Task: estimate the RPBE-D3(0) on r2SCAN+rVV10 geometries result for one HF molecule on freestanding h-BN monolayer with a 13-atom hole formed by removing the three rings about one B, its 9 dangling-bond rim atoms each capped by one H (remark: r2SCAN+rVV10 missed its lab check on the few such cases measured; partly strain, at r2SCAN+rVV10's lattice constant; only a gas that has settled in a well meets a barrier).
Answer: permeation TS energy (gas-phase reference) -0.239 eV

Q: What does r2SCAN+rVV10 give for one N2 molecule on free-standing pristine graphene (remark: r2SCAN+rVV10 missed its lab check on the few such cases measured; bonds of the sheet break open; one such state, which may not be the lowest)?
A: The energy relative to the free gas when chemisorbed is 6.57 eV.